We ran HSE06 on an interstitial As atom in diamond (carbon) (remark: this charge state isn't settled) and found that its d$_{min}$(As–C), q = +2 is 1.74 angstrom and its d$_{min}$(As–C), q = +1 is 1.70 angstrom.